Simulation summary

When AlI2Pd4Ti (space group Imm2, #44) (+2.4% (001) biaxial strain) is calculated with PBE+D3(BJ), the first-shell Pd bond distance (max.) is 2.876 Å and the strain perpendicular to the (001) plane is -3.170 %. When NiPdTe4 (space group P2/m, #10) (+3% (001) biaxial strain) is calculated with PBE+D3(BJ), the first-shell Pd bond distance (max.) is 2.712 Å and the strain perpendicular to the (001) plane is -2.362 %.